Task: estimate the r2SCAN result for Mg3ZnCd (Imm2) (at 1.5 GPa).
Answer: unit cell dimension a 4.573 Å, cell length b 7.854 Å, lattice parameter c 5.621 Å, mass per unit volume 4.124 g/cm3, average nearest-neighbor distance ⟨dNN⟩ 2.710 Å and d_min(Mg–first shell) 2.681 Å